Simulation summary

Tl$_{6}$SCl$_{4}$ (P4/mnc) by DD-r2SCANH with spin-orbit coupling → theoretical E$_{g}$ 2.33 eV